DFT results

β-SiC, bismuth-for-silicon substitution
functional: HSE06
minimum Bi–C interatomic distance in charge state +1: 2.13 Å
off-center displacement of Bi (charge state +1): 0.00 Å